Computed values

α-cristobalite SiO2(101) with 4.9 single silanols per nm², C atom (in CH3F4W; bonded to 3 H and W) of the adsorbed product of the step O-WF5* + AlMe3 → O-WMeF4* + AlMe2F (earlier: WF6 binds at O-H and loses F as HF), coverage 0.61 per nm² by PBEsol ΔSCF on r2SCAN+rVV10 geometries (remark: not checked against measurements; the product may have lower forms) -> core-level C 1s binding-energy shift (relative to C bonded to 3 H and Al in gaseous AlMe3) 0.29 eV
Si(100)-(2×1):F with F–Si–Si–F dimers, C atom (in C2H5O; bonded to 2 H, O and C) of reacted Si(OEt)4 (split into C6H15FO3Si (with F from the slab, with no bond to the surface) and C2H5O (on Si)), 0.85 nm⁻² coverage by r2SCAN ΔSCF on r2SCAN+rVV10 geometries (remark: not checked against measurements; other products may be lower) -> core-level C 1s binding-energy shift (relative to C bonded to 2 H, O and C in gaseous Si(OEt)4) -0.23 eV, initial-state part of the C 1s shift (relative to C bonded to 2 H, O and C in gaseous Si(OEt)4) 1.32 eV, final-state (screening) part of the C 1s shift (relative to C bonded to 2 H, O and C in gaseous Si(OEt)4) -1.55 eV